[r²SCAN] nickel tantalum sulfide NiTa3S6 (P6322), (10-11) facet, top layer S, then S, Ta, S, S, Ta, S, S, Ta, S and Ni and, on the other side, top layer Ta, then S, S, Ta, S and Ni: average surface energy = 1.38 J/m², tensile surface stress averaged over both faces and all in-plane directions = 0.7 N/m
[r²SCAN] MnAl4 intermetallic (Cm), (010) facet, top layer Mn, then Al and, on the other side, top layer Al, then Al and Al: average surface energy = 1.24 J/m², tensile surface stress averaged over both faces and all in-plane directions = 0.9 N/m
[r²SCAN] zinc manganese scandium sulfide ZnMnScS4 (Imma), (001) facet, top layer 2 S, then 2 Sc and, on the other side, top layer Zn, then Mn2S4: average surface energy = 0.57 J/m², tensile surface stress averaged over both faces and all in-plane directions = 1.4 N/m
[r²SCAN+rVV10] rubidium calcium bromide Rb4CaBr6 (R-3c), (10-11) facet, top layer Br, then 2 Rb and, on the other side, top layer Rb, then Br: average surface energy = 0.28 J/m², energy of occupied surface states above the valence band maximum = 0.31 eV, tensile surface stress averaged over both faces and all in-plane directions = 0.0 N/m